Computed values

Calculations on Sr3ZnO4 (space group Cmmm) with DFT (r2SCAN) yield a ρ of 5.211 g cm⁻³, a mean NN distance of 2.372 Å, a cell parameter a of 6.962 Å, a unit-cell parameter b of 10.47 Å, a unit-cell parameter c of 3.429 Å and an average Sr-site bond length (6 nearest neighbors) of 2.532 Å. Calculations on LiSrSb (space group P4/nmm) with hybrid DFT (HSE06) yield a theoretical direct band gap of 1.281 eV. With rMS-RPBEl, we obtain for Sr2Au3Si (space group Pmm2) a volume of 25 Å^3/atom. Calculations on InGaAl2N4 (space group R-3m) (at p = 5 GPa) with DD-RSH-CAM yield a theoretical direct band gap of 4.465 eV. Calculations on Ti3C2N (space group P-3m1) (in the Zr3C2N lattice) with hybrid DFT (HSE06) yield a DOS within ~0.2 eV of EF of 0.219 states/eV per atom. Calculations on B20 NiSi (space group P213) with DFT (r2SCAN) yield a lowest optical phonon frequency at Γ (imaginary shown as negative) of 120.4 cm^-1. With DFT-PBEsol, we obtain for ZnCdO2 (space group P4/mmm) (remark: without LO-TO splitting) a maximum zone-center phonon frequency (no LO-TO splitting) of 472 cm^-1. Calculations on CaMg2La (space group Fm-3m) with hybrid DFT (HSE06) yield a DOS within ~0.2 eV of EF of 0.691 states/eV per atom and an average band velocity magnitude at EF of 4.984 10⁵ m/s.